Calculated properties

Compound, Case, Method, "r(As–Si) for the bond formed, product structure [Å]"
"H-terminated Si(100)-(2×1), one H per surface dimer atom", "reaction Si-H* + AsH3 → Si-AsH2* + H2, 1.18 nm² supercell", r2SCAN+rVV10, 2.38